Calculated properties

a-InGaZnO (In:Ga:Zn = 1:2:1), O atom (neighbours Ga at 1.79 Å (which has 3 O), Ga at 1.87 Å (4 O), Zn at 2.01 Å (4 O); 3.62 Å from the defect) at an O vacancy (charge +2; the missing O was bonded to 1 In, 1 Ga and 1 Zn; nearest metals In at 2.1 Å, Zn at 2.3 Å, Ga at 2.6 Å, Ga at 3.7 Å and Ga at 3.9 Å) / LAK ΔSCF on r²SCAN geometries (remark: not checked against measurements; a learned potential made the glass; without the cell's charged background, about 0.2 eV higher per unit of positive charge) / O 1s BE shift vs. mean O BE of the defect-free film: 0.68 eV
3C-SiC in F-43m, #216, B substituting for Si next to Al substituting for Si (BSi–AlSi), charge-state-specific ground-state geometry / DFT-HSE06 (remark: not checked against measurements) / hydrostatic strain-induced shift in formation energy for charge state q = -1 at ΔV/V = -1.5%, with EF at the valence band maximum: -60 meV / hydrostatic strain-induced shift in formation energy for charge state q = -1 at ΔV/V = +1.5%, with EF at the valence band maximum: 53 meV / change in defect formation energy at -2% biaxial strain in the (001) plane, most favorable orientation, charge state -1, Fermi level at the VBM: -253 meV / change in defect formation energy at +2% biaxial strain in the (001) plane, most favorable orientation, charge state -1, Fermi level at the VBM: -94 meV / change in defect formation energy at -1% strain under uniaxial stress along [110] for charge state -1, most favorable orientation, Fermi level at the VBM: -129 meV / change in defect formation energy at +1% strain under uniaxial stress along [110] for charge state -1, most favorable orientation, Fermi level at the VBM: -34 meV
antipolar Pbca-HfO2 with 12.5% of the host cations replaced by cerium, lattice-matched to the polar phase's (001) plane under -2% biaxial strain, own minimum-energy orientation, cation disorder from a single Hf28Ce4O64 SQS / DFT (LDA) (remark: not checked against measurements) / pseudocubic short-axis length: 4.932 angstrom / intermediate pseudocubic lattice parameter: 5.114 angstrom / length of the longest pseudocubic cell edge: 5.227 angstrom
amorphous In-Ga-Zn oxide (In:Ga:Zn = 1:4:1), O atom (of a hydroxyl; neighbours Ga at 2.08 Å (which has 6 O), In at 2.11 Å (5 O), In at 2.46 Å (5 O); H at 0.969 Å; 0.97 Å from the defect) at interstitial H (charge -1; as a hydroxyl; nearest metals In at 2.4 Å, Ga at 2.5 Å, Ga at 2.7 Å, In at 2.8 Å and In at 2.8 Å) / LAK ΔSCF on r²SCAN geometries (remark: a learned potential made the glass; metals trap two of the electrons, and in HSE06 such forms are almost never as stable as charge +1; includes a lasting rearrangement of the glass; without the cell's charged background, about 0.2 eV higher per unit of positive charge) / O 1s BE shift vs. mean O BE of the defect-free film: 1.01 eV
zinc-blende InP in F-43m, #216, Si substituting for In next to N substituting for P (SiIn–NP), charge +1, C3v symmetry, local vibrational mode: the 2nd highest of 6, 2-fold degenerate / DFT-r2SCAN / ²⁸Si→³⁰Si isotope shift of the harmonic frequency for the defect's Si atom: -6.0 cm^-1 / Δω_harm (¹⁴N → ¹⁵N at the defect N): -5.1 cm^-1
ordered Hf0.5Zr0.5O2 in Pc, #7, Hf monovacancy (VHf), μ_tot(q = -1) = 1 μB, μ_tot(q = -2) = 0 μB / DD-r²SCAN (remark: such values missed their lab check) / ΔE_rel at q = -1, initial geometry q = -2: 1.55 eV / electron–phonon coupling strength (Huang–Rhys factor) in charge state -1, from the geometry of charge state -2: 37 / effective mode energy in charge state -1, one-dimensional -1/-2 configuration coordinate: 38 meV / ΔE_rel at q = -2, initial geometry q = -1: 1.62 eV / electron–phonon coupling strength (Huang–Rhys factor) in charge state -2, from the geometry of charge state -1: 36 / effective mode energy in charge state -2, one-dimensional -1/-2 configuration coordinate: 40 meV
amorphous In-Ga-Zn oxide (In:Ga:Zn = 2:1:3), O atom (bonded to 1 In, 1 Ga and 1 Zn; 3.03 Å from the defect) at an O vacancy (charge +2; the missing O was bonded to 1 In, 1 Ga and 2 Zn; nearest metals Zn at 2.2 Å, Ga at 2.3 Å, Zn at 2.4 Å, In at 2.6 Å and Zn at 3.4 Å) / LAK on r²SCAN geometries (remark: such values missed their lab check; a learned potential made the glass) / C_Q(¹⁷O): 4.51 MHz
clean β-Ga2O3 (010) surface after reconstruction, recoil ejection of O from the surface, 25° off-normal (outward) kick at a random open azimuth on the outermost O atom, 2-fold O-Ga bonded to the surface, 1.37 nm² surface cell at 0 K / r²SCAN molecular dynamics (remark: not checked against measurements; a weaker kick sends it skimming sideways, and might free it in the end; from the kinematics of one elastic head-on hit from behind, so not a sputtering threshold) / kinematic minimum of the He ion energy for producing the threshold recoil: 14.1 eV / kinematic minimum of the Ne ion energy for producing the threshold recoil: 9.14 eV / kinematic minimum of the Ar ion energy for producing the threshold recoil: 11.0 eV / kinematic minimum of the Kr ion energy for producing the threshold recoil: 16.7 eV / kinematic minimum of the Xe ion energy for producing the threshold recoil: 23.3 eV / critical electron-beam energy for recoil ejection: 62.0 keV
bixbyite In2O3 in Ia-3, #206, Mo substituting for In next to Mg substituting for In (MoIn–MgIn), charge +1, spin 1/2, on the In site with 6 O at a mean 2.18 Å and the In site with 6 O at a mean 2.19 Å, about C1 symmetry, nucleus: In with 6 O at 2.12 to 2.29 Å, 3.34 Å from the atom with the most spin / DFT-HSE06 / Voronoi spin population of the atom: 0.011 electrons / integrated s spin density inside the atomic PAW sphere: 0.009 electrons / l = 1 component of the spin population in the atom's PAW sphere: 0.005 electrons / Nd↑ − Nd↓ in the atom's PAW sphere: 0.001 electrons
hydroxylated TiO2 (anatase) (001), 4.7 terminal OH/nm^2, reaction (O)2Ti(OiPr)2* + H2O → (O)2Ti(OH)(OiPr)* + iPrOH (co-reactant's ligand exchange; following O-H* + Ti(OiPr)4 → O-Ti(OiPr)3* + iPrOH and then O-H* + O-Ti(OiPr)3* → (O)2Ti(OiPr)2* + iPrOH; the grafted Ti is bonded to two O of the surface), 1.28 nm² surface cell / ωB97M-V//r²SCAN+rVV10 (remark: not checked against measurements) / E_ads of the unreacted molecule (negative = bound): -0.59 eV / reaction energy after desorption of the gaseous product, relative to the separated reactants: 0.28 eV / E_rxn with the gaseous product still adsorbed, relative to the separated reactants: -0.48 eV / E_des (product): 0.76 eV
gas-phase protolysis Ru(Me-amd)2(CO)2 + (CH3)2NNH2 → Ru(CH3N(CH3)NH)(Me-amd)(CO)2 + HMe-amd, HMe-amd: N,N'-dimethylacetamidine, Me-amd: N,N'-dimethylacetamidinate / r²SCAN-D4//ωB97X-D3(BJ) (remark: the same calculation in ωB97M-V missed its lab check on transition metals' reaction enthalpies) / H(products) − H(reactants) at 298 K: 41.1 kJ mol⁻¹
substitutional Zr on the Rh site at the Σ3 (111)[1-10] symmetric tilt grain boundary of CsCl-type RhAl, one solute per 0.61 nm² of boundary area / RPBE (remark: not checked against measurements; the fracture surfaces are metastable) / Δ(2γ_int) per solute atom in the Rice-Wang model, solute at its most stable site on either fracture surface (negative = embrittling): -0.25 eV